Calculated properties

Fe₂Pt₇ (P3̄1m), ε_[0001] = +1%, uniaxial by PBEsol → volume 14.5 Å³ per atom
FeZn2 (Pnma) by MACE-MPA-0 (machine-learned potential) → volume 13.3 Å³ per atom